Simulation summary

compound	space group	system	theory	workfunction [eV]
Au2CaGaGe (100)	#129	6.4 Å film	HSE06 hybrid DFT	3.99